{"compound": "Sc4ZnGaO", "space_group": "Cmcm, no. 63", "method": "r²SCAN", "unscreened intraband plasma energy [eV]": 1.84, "smallest principal Drude plasma energy ħω_p [eV]": 1.70, "lowest volume plasmon energy E_p [eV]": 13.67, "plasmonic quality factor −ε_1/ε_2 at 633 nm": 0.03, "solar-weighted absorptance of an optically thick sample [%]": 45, "fraction of daylight transmitted by a 10-nm-thick film [%]": 28}
{"compound": "ScAgAu3", "space_group": "Cm, no. 8", "method": "r²SCAN", "unscreened intraband plasma energy [eV]": 4.55, "smallest principal Drude plasma energy ħω_p [eV]": 4.45, "lowest volume plasmon energy E_p [eV]": 10.60, "plasmonic quality factor −ε_1/ε_2 at 633 nm": 0.09, "solar-weighted absorptance of an optically thick sample [%]": 43, "fraction of daylight transmitted by a 10-nm-thick film [%]": 22}
{"compound": "Ti2Pd4Au3", "space_group": "C2/m, no. 12", "method": "r²SCAN", "unscreened intraband plasma energy [eV]": 3.15, "smallest principal Drude plasma energy ħω_p [eV]": 2.73, "solar-weighted absorptance of an optically thick sample [%]": 42, "fraction of daylight transmitted by a 10-nm-thick film [%]": 16, "hyperbolic bandwidth [eV]": 0.00, "average interband contribution to Im(ε) in the 800–2500 nm range": 32}
{"compound": "Mg2AuIn8", "space_group": "P4/mmm, no. 123", "method": "r²SCAN", "unscreened intraband plasma energy [eV]": 7.56, "smallest principal Drude plasma energy ħω_p [eV]": 7.16, "lowest volume plasmon energy E_p [eV]": 11.06, "plasmonic quality factor −ε_1/ε_2 at 633 nm": 2.0, "solar-weighted absorptance of an optically thick sample [%]": 13, "fraction of daylight transmitted by a 10-nm-thick film [%]": 14}
{"compound": "Ti2MnGa2", "space_group": "P4/mbm, no. 127", "method": "r²SCAN", "unscreened intraband plasma energy [eV]": 3.03, "smallest principal Drude plasma energy ħω_p [eV]": 2.62, "lowest volume plasmon energy E_p [eV]": 16.73, "solar-weighted absorptance of an optically thick sample [%]": 47, "fraction of daylight transmitted by a 10-nm-thick film [%]": 26, "hyperbolic bandwidth [eV]": 0.00}
{"compound": "ScZr2AlN", "space_group": "P4/mmm", "method": "r²SCAN", "unscreened intraband plasma energy [eV]": 3.72, "smallest principal Drude plasma energy ħω_p [eV]": 3.57, "lowest volume plasmon energy E_p [eV]": 13.24, "solar-weighted absorptance of an optically thick sample [%]": 49, "fraction of daylight transmitted by a 10-nm-thick film [%]": 18, "hyperbolic bandwidth [eV]": 0.00}
{"compound": "La2RhGe6", "space_group": "P-3m1, no. 164", "method": "r²SCAN", "unscreened intraband plasma energy [eV]": 4.37, "smallest principal Drude plasma energy ħω_p [eV]": 3.69, "lowest volume plasmon energy E_p [eV]": 15.25, "plasmonic quality factor −ε_1/ε_2 at 633 nm": 0.01, "solar-weighted absorptance of an optically thick sample [%]": 37, "fraction of daylight transmitted by a 10-nm-thick film [%]": 15}
{"compound": "EuIr2B2", "space_group": "Fddd, no. 70", "method": "r²SCAN", "unscreened intraband plasma energy [eV]": 2.50, "smallest principal Drude plasma energy ħω_p [eV]": 2.02, "lowest volume plasmon energy E_p [eV]": 16.19, "solar-weighted absorptance of an optically thick sample [%]": 53, "fraction of daylight transmitted by a 10-nm-thick film [%]": 36, "hyperbolic bandwidth [eV]": 0.00}
{"compound": "Hf4AuC2N", "space_group": "R-3m, no. 166", "method": "r²SCAN", "unscreened intraband plasma energy [eV]": 4.21, "smallest principal Drude plasma energy ħω_p [eV]": 2.89, "lowest volume plasmon energy E_p [eV]": 16.09, "plasmonic quality factor −ε_1/ε_2 at 633 nm": 0.03, "solar-weighted absorptance of an optically thick sample [%]": 46, "fraction of daylight transmitted by a 10-nm-thick film [%]": 37}
{"compound": "FeNiGa", "space_group": "P3m1, no. 156", "method": "r²SCAN", "unscreened intraband plasma energy [eV]": 5.93, "smallest principal Drude plasma energy ħω_p [eV]": 5.81, "lowest volume plasmon energy E_p [eV]": 15.44, "plasmonic quality factor −ε_1/ε_2 at 633 nm": 0.12, "solar-weighted absorptance of an optically thick sample [%]": 41, "fraction of daylight transmitted by a 10-nm-thick film [%]": 31}
{"compound": "VFeCu", "space_group": "Cmcm, no. 63", "method": "r²SCAN", "unscreened intraband plasma energy [eV]": 4.44, "smallest principal Drude plasma energy ħω_p [eV]": 3.20, "lowest volume plasmon energy E_p [eV]": 14.72, "solar-weighted absorptance of an optically thick sample [%]": 42, "fraction of daylight transmitted by a 10-nm-thick film [%]": 23, "hyperbolic bandwidth [eV]": 0.00}
{"compound": "Au2GaSb", "space_group": "R3m, no. 160", "method": "r²SCAN", "unscreened intraband plasma energy [eV]": 7.13, "smallest principal Drude plasma energy ħω_p [eV]": 6.77, "lowest volume plasmon energy E_p [eV]": 10.66, "plasmonic quality factor −ε_1/ε_2 at 633 nm": 0.94, "solar-weighted absorptance of an optically thick sample [%]": 24, "fraction of daylight transmitted by a 10-nm-thick film [%]": 16}
{"compound": "CaZn2GaGe", "space_group": "Imm2, no. 44", "method": "r²SCAN", "unscreened intraband plasma energy [eV]": 4.87, "smallest principal Drude plasma energy ħω_p [eV]": 2.91, "lowest volume plasmon energy E_p [eV]": 13.59, "solar-weighted absorptance of an optically thick sample [%]": 43, "fraction of daylight transmitted by a 10-nm-thick film [%]": 17, "hyperbolic bandwidth [eV]": 0.58}
{"compound": "ReIr3", "space_group": "P63/mmc, no. 194", "method": "r²SCAN", "unscreened intraband plasma energy [eV]": 5.83, "solar-weighted absorptance of an optically thick sample [%]": 34, "fraction of daylight transmitted by a 10-nm-thick film [%]": 13, "hyperbolic bandwidth [eV]": 0.00, "average interband contribution to Im(ε) in the 800–2500 nm range": 56}
{"compound": "Co5Ga3", "space_group": "Cmmm, no. 65", "method": "r²SCAN", "unscreened intraband plasma energy [eV]": 4.84, "smallest principal Drude plasma energy ħω_p [eV]": 4.54, "lowest volume plasmon energy E_p [eV]": 18.26, "plasmonic quality factor −ε_1/ε_2 at 633 nm": 0.35, "solar-weighted absorptance of an optically thick sample [%]": 40, "fraction of daylight transmitted by a 10-nm-thick film [%]": 32}
{"compound": "Y3Mg3NiPt2", "space_group": "P-62m, no. 189", "method": "r²SCAN", "unscreened intraband plasma energy [eV]": 3.40, "smallest principal Drude plasma energy ħω_p [eV]": 2.73, "lowest volume plasmon energy E_p [eV]": 13.27, "plasmonic quality factor −ε_1/ε_2 at 633 nm": 0.01, "solar-weighted absorptance of an optically thick sample [%]": 37, "fraction of daylight transmitted by a 10-nm-thick film [%]": 23}
{"compound": "YPt", "space_group": "Cmcm, no. 63", "method": "r²SCAN", "unscreened intraband plasma energy [eV]": 4.95, "smallest principal Drude plasma energy ħω_p [eV]": 3.81, "lowest volume plasmon energy E_p [eV]": 12.00, "solar-weighted absorptance of an optically thick sample [%]": 45, "fraction of daylight transmitted by a 10-nm-thick film [%]": 29, "hyperbolic bandwidth [eV]": 0.00}
{"compound": "YMg5Rh2", "space_group": "Immm, no. 71", "method": "r²SCAN", "unscreened intraband plasma energy [eV]": 4.67, "smallest principal Drude plasma energy ħω_p [eV]": 4.50, "lowest volume plasmon energy E_p [eV]": 11.14, "plasmonic quality factor −ε_1/ε_2 at 633 nm": 0.92, "solar-weighted absorptance of an optically thick sample [%]": 30, "fraction of daylight transmitted by a 10-nm-thick film [%]": 34}
{"compound": "Ag5ZnGa2", "space_group": "Pbam, no. 55", "method": "r²SCAN", "unscreened intraband plasma energy [eV]": 7.83, "smallest principal Drude plasma energy ħω_p [eV]": 7.73, "lowest volume plasmon energy E_p [eV]": 9.80, "plasmonic quality factor −ε_1/ε_2 at 633 nm": 3.1, "solar-weighted absorptance of an optically thick sample [%]": 16, "fraction of daylight transmitted by a 10-nm-thick film [%]": 37}
{"compound": "SrPt2Ge", "space_group": "Pnma, no. 62", "method": "r²SCAN", "unscreened intraband plasma energy [eV]": 3.61, "smallest principal Drude plasma energy ħω_p [eV]": 2.99, "lowest volume plasmon energy E_p [eV]": 13.14, "solar-weighted absorptance of an optically thick sample [%]": 49, "fraction of daylight transmitted by a 10-nm-thick film [%]": 26, "hyperbolic bandwidth [eV]": 0.00}
{"compound": "Ca5Al", "space_group": "Cmmm", "method": "r²SCAN", "unscreened intraband plasma energy [eV]": 2.76, "smallest principal Drude plasma energy ħω_p [eV]": 2.46, "lowest volume plasmon energy E_p [eV]": 9.64, "plasmonic quality factor −ε_1/ε_2 at 633 nm": 0.86, "solar-weighted absorptance of an optically thick sample [%]": 35, "fraction of daylight transmitted by a 10-nm-thick film [%]": 47}
{"compound": "LaIrIn2Bi", "space_group": "P4/mmm", "method": "r2SCAN+rVV10", "unscreened intraband plasma energy [eV]": 3.76, "smallest principal Drude plasma energy ħω_p [eV]": 3.60, "lowest volume plasmon energy E_p [eV]": 12.22, "solar-weighted absorptance of an optically thick sample [%]": 49, "fraction of daylight transmitted by a 10-nm-thick film [%]": 18, "hyperbolic bandwidth [eV]": 0.00}
{"compound": "La3Ni4As4", "space_group": "Immm, no. 71", "method": "r²SCAN", "unscreened intraband plasma energy [eV]": 2.31, "smallest principal Drude plasma energy ħω_p [eV]": 1.30, "lowest volume plasmon energy E_p [eV]": 14.64, "solar-weighted absorptance of an optically thick sample [%]": 52, "fraction of daylight transmitted by a 10-nm-thick film [%]": 34, "hyperbolic bandwidth [eV]": 0.00}
{"compound": "Ca3Zn2Ga", "space_group": "P4/mmm, no. 123", "method": "r²SCAN", "unscreened intraband plasma energy [eV]": 5.67, "smallest principal Drude plasma energy ħω_p [eV]": 5.00, "lowest volume plasmon energy E_p [eV]": 11.38, "plasmonic quality factor −ε_1/ε_2 at 633 nm": 0.54, "solar-weighted absorptance of an optically thick sample [%]": 30, "fraction of daylight transmitted by a 10-nm-thick film [%]": 38}